DFT results

r2SCAN meta-GGA gives a neutral Ir monovacancy in cubic Sc2IrAl in #225 (periodic cell with 32 atoms) an average outward breathing displacement of the defect's nearest neighbours of -0.046 Å and a maximum atomic displacement in the host lattice of 0.046 Å.

r2SCAN meta-GGA gives neutral In on the Mg site in orthorhombic MgInBr3 in #62 (periodic cell with 40 atoms) an average outward breathing displacement of the defect's nearest neighbours of 0.186 Å and a maximum atomic displacement in the host lattice of 0.412 Å.

DFT (PBEsol) predicts that a neutral F vacancy in Ba2OFAt in C2/m (30-atom cell) has an average outward breathing displacement of the defect's nearest neighbours of 0.047 Å and a maximum atomic displacement in the host lattice of 0.085 Å.

DFT (PBEsol) predicts that a neutral Mg vacancy (site 3 of 3) in Mg5Pt3 in P-1 (32-atom cell) has an average outward breathing displacement of the defect's nearest neighbours of -0.026 Å and a maximum atomic displacement in the host lattice of 0.612 Å.